Computed values

At the r²SCAN level, MoWO6 (P4mm) (remark: doubtful: the cell and its end members may not have kept one structure) shows a formation energy referenced to the P4/nmm phases of WO3 and MoO3 of 2.935 meV atom⁻¹.